NaCl-type lutetium bismuthide(001) surface, 15.3 Å thick | r²SCAN | surface formation energy 0.55 J/m²
NaTl [Fd-3m], (001) surface, 7.5 Å film | GGA-PBEsol | surface formation energy 0.43 J/m²
PTaC2 [R3m], (11-20) surface, 6.1 Å film | GGA-PBE (remark: doubtful: it includes the strain energy of another functional's geometry) | surface formation energy 1.19 J/m²
tellurium (Te) [P3121, trigonal], (0001) surface plane, 11.9 Å thick | GGA-PBE (remark: doubtful: it includes the strain energy of another functional's geometry) | surface formation energy 0.31 J/m²